DFT results

| Crystal | Space group | Theory | Density [g/cm³] | Energy above the lowest-energy combination of other phases [meV per atom] | Cohesive energy of the solid [eV per atom] |
|---|---|---|---|---|---|
| PbHf2SnSe2S4 | P2_1/c | r2SCAN+rVV10 | 6.58 | 25 | 5.05 |